Calculated properties

hexagonal Mo2WN3 in P63/mmc, No. 194; PET-OMat-S (machine-learned potential); lowest optical phonon at the zone centre (negative if imaginary) 73.68 cm⁻¹
2H-AlP, +2% (0001) biaxial strain; DFT-PBEsol; volume 21.0 Å³ per atom